Calculated properties

| compound | symmetry | theory | volume [Å^3/atom] |
|---|---|---|---|
| cubic Na-Hg compound NaHg₃ | Pm-3m, No. 221 | r²SCAN | 25 |